Computed values

Mo₃Cr(110) (#123), 6.5 Å thick layer / PET-OMat-S (machine-learned potential) / γ_surf 2.80 J m⁻²
Au2Ag5Al (Pbam) / r²SCAN+D3(BJ) / DOS near EF (about ±0.4 eV) 0.268 states/eV per atom